[r2SCAN meta-GGA] BN [P-6m2], sheet, 3 layers: IP = 6.0 eV